Simulation summary

MVS run on Rb2K2OBr2 (I4/mmm), (100) surface, 10.3 Å film finished: ionization potential = 2.6 eV